{"formula": "a-In-Zn-O (cation ratio In:Zn = 1:3)", "case": "In atom (neighbours O at 2.01, 2.02, 2.09 and 2.16 Å; nearest metal Zn at 2.98 Å; 2.45 Å from the defect) at an O vacancy (charge +2; the missing O was bonded to 2 In and 2 Zn; nearest metals In at 2.4 Å, In at 2.5 Å, Zn at 2.5 Å, Zn at 2.9 Å and Zn at 2.9 Å)", "xc": "LAK ΔSCF on r²SCAN geometries", "remark": "not checked against measurements; a learned potential made the glass; without the cell's charged background, about 0.2 eV higher per unit of positive charge", "ΔE_B(In 3d) with respect to the pristine-film In average [eV]": 0.07}
{"formula": "amorphous In-Ga-Zn oxide (In:Ga:Zn = 5:1:6)", "case": "In atom (with a share of the trapped electrons; neighbours O at 2.05, 2.18 and 2.21 Å; nearest metal In at 2.90 Å; 2.69 Å from the defect) at an O vacancy holding one H (charge -1; as H on metal; the missing O was bonded to 1 In and 2 Zn; nearest metals Zn at 1.9 Å, Zn at 2.0 Å, In at 2.4 Å, In at 2.7 Å and Zn at 2.8 Å)", "xc": "r²SCAN ΔSCF", "remark": "not checked against measurements; a learned potential made the glass; metals trap two of the electrons, and in HSE06 such forms are almost never as stable as charge +1; without the cell's charged background, about 0.2 eV higher per unit of positive charge", "ΔE_B(In 3d) with respect to the pristine-film In average [eV]": 0.20}
{"formula": "InP", "case": "Mg_{In}–Se_{P} complex, charge 0, atom: In with 3 P at 2.54 Å and 1 Se at 2.70 Å, 2.7 Å from the defect", "xc": "HSE06 ΔSCF on r²SCAN geometries", "remark": "such values missed their lab check, which had only other elements; one k-point can split like atoms by about 0.3 eV", "In 3d core-level shift relative to the perfect crystal [eV]": 0.32}
{"formula": "In2O3 with an amorphous structure", "case": "In atom (with a share of the trapped electrons; neighbours O at 2.14, 2.17 and 2.18 Å; H at 2.08 Å; nearest metal In at 2.85 Å; 1.69 Å from the defect) at an O vacancy holding one H (charge -1; as H on metal; the missing O was bonded to 3 In; nearest metals In at 1.7 Å, In at 1.9 Å, In at 2.2 Å, In at 3.3 Å and In at 3.7 Å)", "xc": "LAK ΔSCF on r²SCAN geometries", "remark": "not checked against measurements; a learned potential made the glass; the structure isn't a minimum in HSE06; it may ionize in a larger cell; metals trap two of the electrons, and in HSE06 such forms are almost never as stable as charge +1; without the cell's charged background, about 0.2 eV higher per unit of positive charge", "ΔE_B(In 3d) with respect to the pristine-film In average [eV]": -0.25}